RhCuTe4 (P2/m) / LDA / DOS near E_F (about ±0.2 eV) 0.379 states/eV per atom
LiIn2BiS2 (I-4m2) / vdW-DF-cx / DOS near E_F (about ±0.2 eV) 0.160 states/eV per atom
LaSr (P-3m1, no. 164), constrained to the CaLa lattice / LDA (VWN) / DOS near E_F (about ±0.2 eV) 1.394 states/eV per atom
ZnAuIrZr (I-4m2, no. 119) / HSE06 / DOS near E_F (about ±0.2 eV) 0.127 states/eV per atom